Computed values

W [Im-3m, cubic], ordered substitutional alloy with Pt occupying 1/16 of the W sites, neutral W15Pt cell of symmetry Pm-3m, in tension along [100], other stresses relaxed by r2SCAN meta-GGA -> [010] lateral strain at a longitudinal tensile strain of 15% -5.0 %, [010] lateral strain at a longitudinal tensile strain of 16.2% -5.5 %, [010] lateral strain at a longitudinal tensile strain of 17.5% -6.1 %
Mo [Im-3m, cubic], ordered substitutional alloy with Ni occupying 1/16 of the Mo sites, neutral Mo15Ni cell of symmetry Pm-3m, in tension along [100], other stresses relaxed by r2SCAN meta-GGA -> [010] lateral strain at a longitudinal tensile strain of 12.5% -3.7 %, [010] lateral strain at a longitudinal tensile strain of 13.8% -4.2 %, [010] lateral strain at a longitudinal tensile strain of 15% -4.8 %
cubic ZnTe [F-43m, cubic], in tension along [110], other stresses relaxed by r2SCAN meta-GGA -> transverse strain ε_⊥ orthogonal to [001] and the load under an applied tensile strain of 1% 0.0 %, transverse strain ε_⊥ orthogonal to [001] and the load under an applied tensile strain of 2.5% 0.0 %, transverse strain ε_⊥ orthogonal to [001] and the load under an applied tensile strain of 5% 0.0 %, transverse strain ε_⊥ orthogonal to [001] and the load under an applied tensile strain of 7.5% 0.1 %, transverse strain ε_⊥ orthogonal to [001] and the load under an applied tensile strain of 10% 0.1 %, transverse strain ε_⊥ orthogonal to [001] and the load under an applied tensile strain of 12.5% 0.3 %
VN [Fm-3m], in tension along [100], other stresses relaxed by r2SCAN meta-GGA (remark: in r2SCAN the structure is unstable, or nearly so, even before it's strained; run without spin, though a magnetic state lies lower at the highest stress) -> [010] lateral strain at a longitudinal tensile strain of 15% -2.5 %, [010] lateral strain at a longitudinal tensile strain of 17.5% -2.8 %, [010] lateral strain at a longitudinal tensile strain of 20% -3.1 %
cubic CaO [Fm-3m, cubic], in tension along [110], other stresses relaxed by r2SCAN meta-GGA -> [001] lateral strain at a longitudinal tensile strain of 15% -3.5 %
cubic ScAl₃ [Pm-3m, cubic], L12 structure, under a constant hydrostatic pressure of 4 GPa, in tension along [111], other stresses relaxed, stress and strain counted from the hydrostatic state by r2SCAN meta-GGA -> transverse strain ε_⊥ orthogonal to [1-10] and the load under an applied tensile strain of 1% -0.1 %, transverse strain ε_⊥ orthogonal to [1-10] and the load under an applied tensile strain of 2.5% -0.4 %, transverse strain ε_⊥ orthogonal to [1-10] and the load under an applied tensile strain of 5% -0.7 %, transverse strain ε_⊥ orthogonal to [1-10] and the load under an applied tensile strain of 7.5% -1.0 %, transverse strain ε_⊥ orthogonal to [1-10] and the load under an applied tensile strain of 10% -1.2 %, transverse strain ε_⊥ orthogonal to [1-10] and the load under an applied tensile strain of 12.5% -1.3 %
cubic ZnCu [Pm-3m, cubic], in tension along [111], other stresses relaxed by r2SCAN meta-GGA (remark: past the first instability in r2SCAN) -> transverse strain ε_⊥ orthogonal to [1-10] and the load under an applied tensile strain of 20% -4.2 %
cubic ZrN [Fm-3m, cubic], in tension along [110], other stresses relaxed by r2SCAN meta-GGA (remark: past the first instability in r2SCAN) -> [001] lateral strain at a longitudinal tensile strain of 22.5% -4.0 %, [001] lateral strain at a longitudinal tensile strain of 25% -4.4 %, [001] lateral strain at a longitudinal tensile strain of 27.5% -4.8 %, [001] lateral strain at a longitudinal tensile strain of 30% -5.2 %, [001] lateral strain at a longitudinal tensile strain of 32.5% -5.5 %, [001] lateral strain at a longitudinal tensile strain of 35% -5.9 %
TiN [Fm-3m, cubic], ordered substitutional alloy with W occupying 1/8 of the Ti sites, neutral Ti7WN8 cell of symmetry Fm-3m, in tension along [100], other stresses relaxed by r2SCAN meta-GGA -> [010] lateral strain at a longitudinal tensile strain of 1% -0.2 %, [010] lateral strain at a longitudinal tensile strain of 2.5% -0.4 %, [010] lateral strain at a longitudinal tensile strain of 5% -0.8 %, [010] lateral strain at a longitudinal tensile strain of 7.5% -1.1 %, [010] lateral strain at a longitudinal tensile strain of 10% -1.5 %, [010] lateral strain at a longitudinal tensile strain of 12.5% -1.8 %
cubic HfC [Fm-3m, cubic], in tension along [110], other stresses relaxed by r2SCAN meta-GGA (remark: past the first instability in r2SCAN) -> transverse strain ε_⊥ orthogonal to [001] and the load under an applied tensile strain of 32.5% -3.6 %, transverse strain ε_⊥ orthogonal to [001] and the load under an applied tensile strain of 35% -4.4 %
cubic Ni₃Si [Pm-3m, cubic], L12 structure, in tension along [110], other stresses relaxed by r2SCAN meta-GGA -> [001] lateral strain at a longitudinal tensile strain of 1% -0.5 %, [001] lateral strain at a longitudinal tensile strain of 2.5% -1.2 %
tetragonal MgF₂ [P4₂/mnm, tetragonal], rutile-type structure, in tension along [001], other stresses relaxed by r2SCAN meta-GGA -> [100] lateral strain at a longitudinal tensile strain of 15% -3.5 %, [100] lateral strain at a longitudinal tensile strain of 17.5% -4.0 %
hexagonal AlTi₂N [P6₃/mmc, hexagonal], MAX-phase structure, in tension along [2-1-10], other stresses relaxed by r2SCAN meta-GGA -> transverse strain ε_⊥ orthogonal to [0001] and the load under an applied tensile strain of 15% -1.9 %, transverse strain ε_⊥ orthogonal to [0001] and the load under an applied tensile strain of 17.5% -2.4 %
cubic RuSi [Pm-3m, cubic], under a constant hydrostatic pressure of 4 GPa, in tension along [100], other stresses relaxed, stress and strain counted from the hydrostatic state by r2SCAN meta-GGA -> transverse strain ε_⊥ orthogonal to [010] and the load under an applied tensile strain of 1% -0.2 %, transverse strain ε_⊥ orthogonal to [010] and the load under an applied tensile strain of 2.5% -0.5 %, transverse strain ε_⊥ orthogonal to [010] and the load under an applied tensile strain of 5% -1.0 %, transverse strain ε_⊥ orthogonal to [010] and the load under an applied tensile strain of 7.5% -1.6 %
MgAl2O4 [Fd-3m], spinel structure, in tension along [100], other stresses relaxed by r2SCAN meta-GGA (remark: past the first instability in r2SCAN) -> [010] lateral strain at a longitudinal tensile strain of 17.5% -4.4 %, [010] lateral strain at a longitudinal tensile strain of 20% -4.7 %, [010] lateral strain at a longitudinal tensile strain of 22.5% -5.0 %, [010] lateral strain at a longitudinal tensile strain of 25% -5.2 %, [010] lateral strain at a longitudinal tensile strain of 27.5% -5.4 %
cubic Ru [Fm-3m, cubic], under a constant hydrostatic tension of 2 GPa, in tension along [100], other stresses relaxed, stress and strain counted from the hydrostatic state by r2SCAN meta-GGA -> transverse strain ε_⊥ orthogonal to [010] and the load under an applied tensile strain of 1% -0.3 %, transverse strain ε_⊥ orthogonal to [010] and the load under an applied tensile strain of 2.5% -0.8 %, transverse strain ε_⊥ orthogonal to [010] and the load under an applied tensile strain of 5% -1.5 %
cubic NbC [Fm-3m, cubic], in tension along [110], other stresses relaxed by r2SCAN meta-GGA (remark: past the first instability in r2SCAN) -> transverse strain ε_⊥ orthogonal to [001] and the load under an applied tensile strain of 40% -8.6 %, transverse strain ε_⊥ orthogonal to [001] and the load under an applied tensile strain of 42.5% -8.8 %, transverse strain ε_⊥ orthogonal to [001] and the load under an applied tensile strain of 45% -9.2 %
trigonal HfS₂ [P-3m1, trigonal], 1T polytype, in tension along [10-10], other stresses relaxed by r2SCAN+rVV10 (remark: past the first instability in r2SCAN+rVV10) -> transverse strain ε_⊥ orthogonal to [-12-10] and the load under an applied tensile strain of 15% -4.2 %, transverse strain ε_⊥ orthogonal to [-12-10] and the load under an applied tensile strain of 17.5% -5.1 %, transverse strain ε_⊥ orthogonal to [-12-10] and the load under an applied tensile strain of 20% -5.9 %, transverse strain ε_⊥ orthogonal to [-12-10] and the load under an applied tensile strain of 22.5% -6.7 %, transverse strain ε_⊥ orthogonal to [-12-10] and the load under an applied tensile strain of 25% -7.5 %, transverse strain ε_⊥ orthogonal to [-12-10] and the load under an applied tensile strain of 27.5% -8.4 %
cubic CdTe [F-43m, cubic], in compression along [111], other stresses relaxed by r2SCAN meta-GGA (remark: past the first instability in r2SCAN) -> transverse strain perpendicular to the loading direction and to [1-10] at 26% compressive strain 7.7 %, transverse strain perpendicular to the loading direction and to [1-10] at 28% compressive strain 8.2 %, transverse strain perpendicular to the loading direction and to [1-10] at 30% compressive strain 8.7 %
cubic V [Im-3m, cubic], in tension along [100], other stresses relaxed by r2SCAN meta-GGA (remark: past the first instability in r2SCAN) -> transverse strain ε_⊥ orthogonal to [010] and the load under an applied tensile strain of 7.5% -2.4 %, transverse strain ε_⊥ orthogonal to [010] and the load under an applied tensile strain of 10% -3.1 %, transverse strain ε_⊥ orthogonal to [010] and the load under an applied tensile strain of 12.5% -3.8 %, transverse strain ε_⊥ orthogonal to [010] and the load under an applied tensile strain of 15% -4.5 %, transverse strain ε_⊥ orthogonal to [010] and the load under an applied tensile strain of 17.5% -5.2 %, transverse strain ε_⊥ orthogonal to [010] and the load under an applied tensile strain of 18.8% -5.6 %
cubic SiC [F-43m, cubic], under a constant hydrostatic pressure of 8 GPa, in tension along [100], other stresses relaxed, stress and strain counted from the hydrostatic state by r2SCAN meta-GGA -> transverse strain ε_⊥ orthogonal to [010] and the load under an applied tensile strain of 30% -2.7 %, transverse strain ε_⊥ orthogonal to [010] and the load under an applied tensile strain of 32.5% -2.4 %, transverse strain ε_⊥ orthogonal to [010] and the load under an applied tensile strain of 35% -2.7 %, transverse strain ε_⊥ orthogonal to [010] and the load under an applied tensile strain of 37.5% -2.9 %, transverse strain ε_⊥ orthogonal to [010] and the load under an applied tensile strain of 40% -3.6 %
hexagonal Si [P6₃/mmc, hexagonal], hexagonal-diamond structure, in tension along [2-1-10], other stresses relaxed by r2SCAN meta-GGA -> [0001] lateral strain at a longitudinal tensile strain of 26.2% -4.2 %
hexagonal InN [P6₃mc, hexagonal], wurtzite structure, in tension along [2-1-10], other stresses relaxed by r2SCAN meta-GGA -> [0001] lateral strain at a longitudinal tensile strain of 15% -4.4 %, [0001] lateral strain at a longitudinal tensile strain of 17.5% -5.4 %, [0001] lateral strain at a longitudinal tensile strain of 18.7% -6.1 %, [0001] lateral strain at a longitudinal tensile strain of 20% -7.0 %
Cu [Fm-3m], ordered alloy with Pt on 1 of 16 Cu sites, neutral Cu15Pt cell of symmetry Im-3m, in tension along [110], other stresses relaxed by r2SCAN meta-GGA -> transverse strain ε_⊥ orthogonal to [001] and the load under an applied tensile strain of 10% 2.4 %
Sn [I41/amd], white-tin-type structure, in tension along [110], other stresses relaxed by r2SCAN meta-GGA -> transverse strain ε_⊥ orthogonal to [001] and the load under an applied tensile strain of 15% -6.0 %
InAs [F-43m], under a constant hydrostatic pressure of 8 GPa, in tension along [111], other stresses relaxed, stress and strain counted from the hydrostatic state by r2SCAN meta-GGA -> transverse strain ε_⊥ orthogonal to [1-10] and the load under an applied tensile strain of 1% -0.3 %, transverse strain ε_⊥ orthogonal to [1-10] and the load under an applied tensile strain of 2.5% -0.8 %, transverse strain ε_⊥ orthogonal to [1-10] and the load under an applied tensile strain of 5% -1.5 %, transverse strain ε_⊥ orthogonal to [1-10] and the load under an applied tensile strain of 7.5% -2.2 %, transverse strain ε_⊥ orthogonal to [1-10] and the load under an applied tensile strain of 10% -2.8 %, transverse strain ε_⊥ orthogonal to [1-10] and the load under an applied tensile strain of 12.5% -3.3 %
cubic HfN [Fm-3m, cubic], in tension along [111], other stresses relaxed by r2SCAN meta-GGA (remark: past the first instability in r2SCAN) -> [1-10] lateral strain at a longitudinal tensile strain of 20% -3.9 %, [1-10] lateral strain at a longitudinal tensile strain of 22.5% -4.0 %, [1-10] lateral strain at a longitudinal tensile strain of 25% -4.1 %, [1-10] lateral strain at a longitudinal tensile strain of 27.5% -4.2 %, [1-10] lateral strain at a longitudinal tensile strain of 30% -4.2 %, [1-10] lateral strain at a longitudinal tensile strain of 32.5% -4.2 %
hexagonal TiB₂ [P6/mmm, hexagonal], AlB2-type structure, in tension along [10-10], other stresses relaxed by r2SCAN meta-GGA -> [-12-10] lateral strain at a longitudinal tensile strain of 15% -0.9 %, [-12-10] lateral strain at a longitudinal tensile strain of 16.2% -1.0 %, [-12-10] lateral strain at a longitudinal tensile strain of 17.5% -1.0 %
WC [P-6m2], WC-type structure, under a constant hydrostatic pressure of 4 GPa, in tension along [0001], other stresses relaxed, stress and strain counted from the hydrostatic state by r2SCAN meta-GGA (remark: past the first instability in r2SCAN) -> transverse strain ε_⊥ orthogonal to [2-1-10] and the load under an applied tensile strain of 15% -2.2 %, transverse strain ε_⊥ orthogonal to [2-1-10] and the load under an applied tensile strain of 17.5% -2.5 %, transverse strain ε_⊥ orthogonal to [2-1-10] and the load under an applied tensile strain of 20% -2.8 %, transverse strain ε_⊥ orthogonal to [2-1-10] and the load under an applied tensile strain of 22.5% -3.2 %, transverse strain ε_⊥ orthogonal to [2-1-10] and the load under an applied tensile strain of 25% -3.7 %, transverse strain ε_⊥ orthogonal to [2-1-10] and the load under an applied tensile strain of 27.5% -4.1 %